Q: What does scalar-relativistic ωB97M-V give for the Ca + Ca system (two neutral atoms in free space) (lowest electronic state found, classical scattering, repulsive part of the potential, vs. center-of-mass energy) (remark: not checked against measurements)?
A: The momentum-transfer cross section (at 100 eV) is 3.69 Å², the momentum-transfer cross section (at 300 eV) is 2.03 Å², the momentum-transfer cross section (at 1000 eV) is 0.962 Å² and the momentum-transfer cross section (at 3000 eV) is 0.427 Å².

Q: What does scalar-relativistic r2SCAN give for a neutral Hf atom interacting with a neutral Ta atom in vacuum (lowest state found, E_int/Vnn, with Vnn the nuclear repulsion energy) (remark: not checked against measurements)?
A: The screening function (0.4 Å apart) is 0.0528, the screening function (0.45 Å apart) is 0.0413, the screening function (0.5 Å apart) is 0.0324, the screening function (0.6 Å apart) is 0.0198, the screening function (0.7 Å apart) is 0.0123 and the screening function (0.8 Å apart) is 0.00791.

Q: What does DD-PBE0 on HSE06 geometries give for Al on Si's site next to interstitial Cr in diamond cubic Si in Fd-3m (charge 0, spin 5/2, about C3v symmetry, nucleus: Si with 3 Si at 2.34 to 2.39 Å, 1 Al at 2.48 Å and 1 Cr at 2.73 Å, 2.73 Å from the atom with the most spin, mean of 3 alike) (remark: the isotropic part lacks core polarization)?
A: The isotropic ²⁹Si hyperfine coupling a is 1.36 MHz and the axial ²⁹Si hyperfine coupling b (A∥ = a + 2b) is -1.74 MHz.

Task: estimate the r2SCAN+rVV10//rev-vdW-DF2 result for the elementary step CHCHCHCHCHCO* + O* → CCHCHCHCHCO* + OH* on Rh(111) (remark: the same calculation in rev-vdW-DF2 missed its lab check; the slab's lower magnetic state isn't used).
Answer: activation barrier from the separately adsorbed reactants 1.45 eV

Task: estimate the r2SCAN ΔSCF on HSE06 geometries result for an O atom (bonded to 3 Hf at 1.99 to 2.12 Å; 1.2 Å into the amorphous HfO2 from the interface) in a stack of model 2 of the amorphous HfO2/amorphous SiO2 heterostructure (remark: atoms' shifts narrowly missed their lab check; one small model of the interface).
Answer: core-level O 1s binding-energy shift (relative to the mean line inside the amorphous HfO2) 0.08 eV

Task: estimate the r2SCAN+rVV10 on rescaled rev-vdW-DF2 geometries result for a single Ag dopant replacing a host atom 0.7 Å under the Ru(10-10) surface (remark: the same calculation in rev-vdW-DF2 missed its lab check on pure metals).
Answer: substitution energy (Ag taken from solid Ag, Ru returned to solid Ru) 0.84 eV and segregation energy (from the like site 4.6 Å deep, negative if this site is favored) -0.96 eV

Q: What does r2SCAN+rVV10 give for polar orthorhombic (Pca21) ZrO2 with Ta on 3.12% of the cation sites and N on 1.56% of the anion sites (fully relaxed at zero stress, one Zr31TaO63N special quasirandom structure, uniform switching path that exchanges the polar and spacer layers) (remark: not checked against measurements)?
A: The energy of the reversed state relative to the start, with the dopants left in place is 5.7 meV per formula unit and the spontaneous polarization (half the charge switched along c) is 53.9 μC/cm².

Q: What does PBEsol ΔSCF on r2SCAN+rVV10 geometries give for a Si atom (in I2Si; bonded to 2 I, and to 2 Si of the surface) of reacted SiI4 (split into I2Si (on Ni and Si) and 2 × I (on Ni and Si)) on clean NiSi(010) (Pnma setting, b the shortest axis) (at a coverage of 0.89/nm²) (remark: its lab check passed, but had no case like this; the thin slab distorts; the surface is metastable, as it has a lower form; other products may be lower)?
A: The core-level Si 2p3/2 binding energy (from the Fermi level, calibrated to one measured line) is 100.26 eV and the core-level Si 2p3/2 binding-energy shift (relative to the substrate's own line) is 0.49 eV.

Task: estimate the transition-state theory on PBEsol with r2SCAN+rVV10's prefactor result for a lone Cu adatom on an Zr-doped Cu(111) surface (1/4 of top-layer sites substituted) (remark: not checked against measurements; the added element's arrangement is assumed; the prefactor is assumed, and may be tenfold off).
Answer: rate per path of exchange with a surface atom (25 °C) 2.7 s⁻¹, rate per path of exchange with a surface atom (100 °C) 800 s⁻¹, rate per path of exchange with a surface atom (250 °C) 530000 s⁻¹ and rate per path of exchange with a surface atom (400 °C) 1.9e+07 s⁻¹

Task: estimate the HSE06 result for Fe_Hf in HfZrO4 (hafnium zirconate) in Pc (polar orthorhombic phase, Hf and Zr in alternate (001) planes, charge +2, spin 2, about C1 symmetry, nucleus: O with 1 Fe at 1.88 Å, 1 Hf at 2.16 Å and 1 Zr at 2.33 Å, 1.88 Å from the atom with the most spin) (remark: a lower, rearranged state exists; the ground state is unsure).
Answer: principal ¹⁷O hyperfine value (smallest in size) 1.02 MHz, principal ¹⁷O hyperfine value (middle in size) 4.28 MHz, principal ¹⁷O hyperfine value (largest in size) -54.4 MHz and core-polarization part of the isotropic ¹⁷O hyperfine coupling 15.1 MHz

Q: What does r²SCAN give for Ti substituting for Si at the coincidence interface of C54 TiSi2(001) with Ta-terminated WC-type TaN(0001) (one antisite atom per 1.38 nm², matched at 7:19 surface cells, rotated by 4.2°, TaN strained by -1.2% and -1.8%, with a the shortest axis and c the longest) (remark: not checked against measurements; an idealized interface, with no sites tried inside the TaN; the host has moments that may be an artifact; the antisite atom relaxes over 1 Å off that site)?
A: The segregation energy from a substitutional site in bulk TiSi2 (negative if bound) (most stable site) is -1.00 eV.

Task: estimate the GGA-PBEsol result for rutile TiO2 with 2 Ga for Ti and 2 Sb for Ti in 8 formula units (lowest arrangement found, stress-free, space group Cmmm, the ideal rutile cell's axes a ≤ b) (remark: the same calculation in r2SCAN+rVV10 missed its lab check; undoped rutile TiO2 comes out much too soft).
Answer: soft-mode frequency along a 164 cm-1, soft-mode frequency along b 164 cm-1, soft-mode frequency along c 101 cm-1, soft-mode share of the ionic permittivity along a 0.10, soft-mode share of the ionic permittivity along b 0.10 and soft-mode share of the ionic permittivity along c 0.79

Q: What does PBEsol (partly with r2SCAN force constants) + T-matrix and Boltzmann transport give for Al on Ga's site in zinc-blende GaAs in F-43m (neutral) (remark: the same calculation in r2SCAN missed its lab check)?
A: The threshold defect concentration (lowering the lattice thermal conductivity at 300 K by 10%) is 9.1e+19 cm⁻³.

Q: What does rev-vdW-DF2 give for Si-terminated CoSi2(111) with an adlayer of SiF (1.12 nm² surface supercell)?
A: The work function (0.9 per nm²) is 5.26 eV, the mean Bader charge per adsorbate (0.9 per nm²) is 0.16 e, the work function (3.6 per nm²) is 5.53 eV, the mean Bader charge per adsorbate (3.6 per nm²) is 0.07 e, the work function (5.4 per nm²) is 5.65 eV and the mean Bader charge per adsorbate (5.4 per nm²) is 0.07 e.

Task: estimate the HISS result for an O vacancy near the interface of HfO2/SiO2 on Si(110) (1.6 Å into the amorphous SiO2 from interface 2, the first interface of SiO2 with HfO2, at a site bonded to 2 Si, Fermi level at the VBM of Si, against O2 molecules) (remark: one site in one model; not converged with the cell's size; not checked against measurements).
Answer: formation energy (charge +2) 6.84 eV and formation energy (charge +1) 7.45 eV

Q: What does HSE06 give for H_i near the pseudomorphic Si0.75Ge0.25/Si(001) interface (1.3 Å on the Si side of interface 1, coordinated by 2 Si at charge +1 and by 1 Si at charge -1) (remark: one site in one model; this method missed its lab check)?
A: The isotropic Si-29 hyperfine coupling of the atom with the most spin (charge state 0) is -122.3 MHz.